Computed values

crystal	space group	case	method	remark	result
LiP	P21/c	-	a fit to the RPA's screening (on r2SCAN's bands)	-	inverse range of the screening 1.19 Å⁻¹
Fe₂PdSn	No. 11	-	r2SCAN	the magnetic order is undecided	largest atomic moment 2.97 μB; magnetisation 1.00 T; size of the spin polarisation at Fermi level 38 %; lead of parallel spins over the best other order 0.0 meV per magnetic atom
Y₂Rh₂Hg₃Zn₅	No. 6	-	r2SCAN	-	shear modulus 46 GPa
SrCa₃Pb₂Sn₂Po₆Te₂	No. 69	(100) surface	r2SCAN	may be polar	surface energy 0.27 J/m²